Computed values

Compound	Space group	Case	Functional	Remark	Result
ordered In0.125Ga0.375Al0.5P	R3m	neutral Vac_P center (site 8 of 8), 48-atom host supercell	r²SCAN	doubtful	M_tot per cell 1 μB
Mg2NiIn8	P4/mmm	neutral C_i center, 33-atom cell, chemical potentials of the pure elements	LDA	doubtful: it includes the strain energy of another functional's geometry	energy of formation 2.8 eV
La6AgIn5(100) slab	Cmmm	8.2 Å slab	vdW-DF	-	work function 2.8 eV
ordered Cs0.5Rb0.5TlI2	P2/m	Pb_Tl center (site 1 of 2), 1/8 substitution	BEEF-vdW	doubtful: it includes the strain energy of another functional's geometry	ΔE_sub 1.6 eV
Zn2HgBiI3	Pm	-	HSE06	doubtful: it includes the strain energy of another functional's geometry	energy relative to the composition-weighted average of Hg3BiI3 and Zn3BiI3 in their Pm forms -12.33 meV per atom
ordered Y6PbAs3.5Sb3.5	R-3	far configuration	r²SCAN+SOC	-	density of electronic states g(E) within roughly 0.4 eV on either side of the Fermi level 0.284 states/eV per atom
HfTi5Ga6	Immm	-	HISS	-	density of electronic states g(E) within roughly 0.4 eV on either side of the Fermi level 0.427 states/eV per atom
CaCu3Si2Ge2O12	C2/m	-	B3LYP	-	vt (polycrystal) 5.163 km/s; θD from elastic constants 816.7 K
La2Ni2Ag	P4/mbm	(101) surface, 11.8 Å film	HISS	-	work function 2.7 eV
RhPdAs	-	slab cut parallel to the (10-10) plane, ~11 Å thick, indexed on the ordered crystal's axes, outermost Pd replaced by Pt	PBEsol	-	work function 5.1 eV
B1 YSe	-	-	vdW-DF3-opt2	-	density of electronic states g(E) within roughly 0.4 eV on either side of the Fermi level 0.478 states/eV per atom
double perovskite MgLa2IrO6(010) slab	-	11.2 Å slab	HSE06	-	E_vac − E_CBM 3.8 eV